First-principles data

- O interstitial near the amorphous Al2O3/amorphous In3GaZn2O8 interface, 2.7 Å into the amorphous In3GaZn2O8 from interface 1, bonded to 1 In + 1 O + 1 Zn at charge +1, bonded to 2 Ga + 1 In at charge -2: HSE (remark: one site in one model; the glass itself may hold the carrier; the defect moves or rebonds away from this site; not converged with the cell's size; its depth differs with its charge; this method missed its lab check) trap energy E_T − E_V for the +1/0 transition, with respect to the a-In3GaZn2O8 valence band 1.39 eV, conduction band minimum of amorphous In3GaZn2O8 minus the (+1/0) charge transition level 0.87 eV, trap energy E_T − E_V for the +1/0 transition, with respect to the a-Al2O3 valence band 1.22 eV, conduction band minimum of amorphous Al2O3 minus the (+1/0) charge transition level 4.21 eV
- In_Hf near the a-HfO2/a-In3GaZn2O8 interface, 2.1 Å into the amorphous HfO2 from interface 2, at a site bonded to 7 O: TASK (remark: one site in one model; a metastable level in HSE06; the glass itself may hold the carrier; involves a charge at which the stack's own anions bond to each other; the same calculation in HSE06 missed its lab check) trap energy E_T − E_V for the +1/0 transition, with respect to the a-In3GaZn2O8 valence band 0.53 eV